derived from Berry phases under strain for piezoelectricity (r²SCAN+U, with HSE06's ε∞) run on monoclinic MgNiP2O7 (P21) finished: sensing figure of a clamped film = 5.8 GV/m
derived from Berry phases under strain for piezoelectricity (r²SCAN+U, with HSE06's ε∞) run on monoclinic Na2MgCrO4 (Pc) finished: sensing figure of a clamped film = 16.8 GV/m
derived from a symmetry test for piezoelectricity run on hexagonal BaO (baria) (P63/mmc) finished: sensing figure of a clamped film = 0.0 GV/m
derived from Berry phases under strain for piezoelectricity (r²SCAN+U, with HSE06's ε∞) run on Li6Mg3CrGe2O12 (P1) finished: sensing figure of a clamped film = 13.8 GV/m